Calculated properties

In the lab, SnSe2 (P-3m1) shows an electron mass of 2.9 m_e (trigonal, density-of-states). When 1T-SnSe2 [P-3m1] is calculated with PBE+D3(BJ), the me* is 0.26 m0.

When SnSi2(101) [I41/amd] (4.0 Å slab, dangling bonds saturated with H) is calculated with PBEsol, the CBM depth below vacuum is 3.55 eV.

When the (110) surface of chalcopyrite AgAlSe2 [I-42d] (6.4 Å film) is calculated with PBE, the ionization potential is 5.84 eV.

When the neutral Li interstitial (Li_i) in SnSiGe2 [Pm] (pure-element reservoirs, 24-atom supercell) is calculated with r²SCAN (remark: doubtful: it includes the strain energy of another functional's geometry), the E_f is 0.11 eV.

When Ag substituting for Bi (AgBi) in CuAu-type LiBi (1 out of 16) is calculated with r²SCAN (remark: doubtful: the k-mesh, or the interpolation on it, may be too coarse), the unit-cell parameter a is 3.295 Å and the unit cell dimension c is 4.288 Å.

When PbCdSeTe(11-20) [R3m] (slab thickness = 6.5 Å) is calculated with HSE06@PBE, the theoretical energy gap is 2.23 eV.

When a nanosheet of NbWTe4 [Cm] (2-layer stack) is calculated with LDA, the energy of cleavage is 0.41 J/m2.

When the (0001) surface of SnGe [R-3m] (14.3 Å film, hydrogen-capped) is calculated with LDA, the near-Fermi-level density of states (DOS, window half-width ≈ 0.2 eV) is 0.030 states/eV per atom.

When the neutral Zn vacancy (VZn) in Mg2ZnO3 [P-3m1] (pure-element reservoirs, 24-atom supercell) is calculated with r²SCAN, the E_f is 6.03 eV.

When CdZn2S3(100) [I-4m2] (slab thickness = 5.9 Å) is calculated with HSE06@PBE, the theoretical Eg^dir is 2.989 eV.

We ran PBE+D3(BJ) on F substituting for O (FO) (site 2 of 6) in MgCdZn6O8 [Cm] (1 out of 16) and found that its theoretical largest spacing between adjacent energy levels near the Fermi level is 0.775 eV and its theoretical HOMO-LUMO energy gap ΔEHL is 0.000 eV.

When the neutral S vacancy (VS) in zinc sulphide [Imm2] (+0.75% biaxial strain in the (110) plane, 32-atom supercell) is calculated with PBEsol, the average outward movement of the atoms coordinating the defect site is -0.221 Å and the largest atomic shift in the host crystal is 0.569 Å.

When CaMnSi(100) [P4/nmm] (slab thickness = 5.9 Å) is calculated with PBE, the surface energy γ is 1.19 J/m2.

When Ba2ZrPbO6 [P4/mmm] is calculated with PBEsol, the volume is 15.1 A^3/atom.

We ran PET-MAD-S 1.6 (machine-learned potential) on Ca3Hg3As2P [P-6] (remark: doubtful: the cell and its end members may not have kept one structure) and found that its alloy formation enthalpy from the P-62m parent compounds CaHgP and CaHgAs is -3.799 meV atom⁻¹.

When a nanosheet of Ge4Te3Se is calculated with LDA, the CBM depth below vacuum is 3.65 eV.